Calculated properties

Calculations on 197Au Mössbauer spectroscopy of SrLaAuZn [P4mm, no. 99] with r2SCAN yield a quadrupole splitting (Au) of -1.43 mm/s, a field gradient Vzz (Au) of -13.5 ×10²¹ V/m² and a field gradient's asymmetry (Au) of 0.00. With r2SCAN, we obtain for SrAuScS3 [Pnma, no. 62] a field gradient Vzz (Au) of 23.3 ×10²¹ V/m² and a field gradient's asymmetry (Au) of 0.10. With r2SCAN, we obtain for the 197Au Mössbauer spectrum of Li3AuHg2In3 [P-62m] a quadrupole splitting (Au) of 1.21 mm/s, a field gradient Vzz (Au) of 11.5 ×10²¹ V/m² and a field gradient's asymmetry (Au) of 0.00. With r2SCAN, we obtain for Nb2FePd9 [P4/mmm, no. 123] a mean Bader charge (Nb) of 1.50 e, a mean Bader charge (Fe) of 0.74 e and a mean Bader charge (Pd) of -0.42 e. With r2SCAN, we obtain for Y7AsP5 [Cmcm] a magnetic moment of 0.0 μB per atom. With r2SCAN, we obtain for Ca6Ga2Ge [Immm, no. 71] a magnetic moment of 0.0 μB per atom. Calculations on Ca8PN4 [F-43m] with r2SCAN yield a formation energy of -0.9 eV per atom. Calculations on HfNbFe2 [P4/mmm] with r2SCAN+SOC yield an orbital moments (spins along a, Fe) of 0.024 μB and an orbital moments (spins along b, Fe) of 0.026 μB. With PBE0, we obtain for N on O's site in rhombohedral LaAlO3 [R-3c] a metastable transition level above valence band (+3/+2) of 1.72 eV, a metastable transition level above valence band (+2/+1) of 1.76 eV and a metastable transition level above valence band (+1/0) of 1.64 eV. With r2SCAN, we obtain for Mg3Si9B36C [R3m, no. 160] (for T = 600 K) a four phonon percent of heat carrying phonons scattering of 39 and a tunnelling percent of conductivity of 57. Calculations on Sr3Fe(CN)3 [P-3, no. 147] with r2SCAN yield a mean Bader charge (Sr) of 1.53 e, a mean Bader charge (Fe) of 0.24 e, a mean Bader charge (C) of 0.08 e and a mean Bader charge (N) of -1.69 e. With r2SCAN, we obtain for VIr4Ga3 [I4/mmm, no. 139] a mean spins with what they induce (V) of 0.19 μB.